elementary step HCOOH* + * → HCOO* + H* on Ru(101̄1) by rev-vdW-DF2 (remark: not checked against measurements) → reaction energy with each species adsorbed separately -1.04 eV
reaction Mo(CH2CHCH2)Cp(CO)2* + O* → Mo(CH2CHCH2)(CO)2* + cyclo[CH(O)CHCHCHCH]* on Mo(110) by r2SCAN+rVV10//rev-vdW-DF2 (remark: this method puts whole depositions too far uphill) → reaction energy with each species adsorbed separately 1.07 eV